DFT results

Compound & Case & Method & Remark & Shortest interfacial C–Ir bond, adsorbate C to surface Ir [Å] & Shortest interfacial O–Ir bond, adsorbate O to surface Ir [Å] & Longest carbon-hydrogen bond length in the adsorbate [Å] & Carbon–carbon bond length in the adsorbate [Å] & r(C–O) within the adsorbate [Å] & r(O–H) within the adsorbate [Å] \\
\hline
CH2CH2OH adsorbed on a (111) iridium surface already carrying 3.1 acetylacetonate groups per square nanometer & 1.61 nm² cell, acac: acetylacetonate & rev-vdW-DF2 & the layer rearranges into a lower form than its reference; the layer has a lower arrangement that the search missed; the search may have missed a lower arrangement of the layer & 2.11 & 2.19 & 1.11 & 1.50 & 1.45 & 1.00 \\